Crystal; System; Theory; Remark; Electric quadrupole coupling constant C_Q of the O-17 nucleus [MHz]
low-density a-InGaZnO₄ (ρ = 5.24 g/cm³); "O atom (bonded to 3 In and 1 Zn; 2.75 Å from the defect) at an O vacancy holding two H (charge 0; as two H on metals; the missing O was bonded to 2 In and 2 Zn; nearest metals Zn at 2.1 Å, In at 2.2 Å, Zn at 2.6 Å, In at 3.2 Å and Ga at 3.4 Å)"; HSE06 on r²SCAN geometries; "such values missed their lab check; a learned potential made the glass; includes a lasting rearrangement of the glass"; 2.78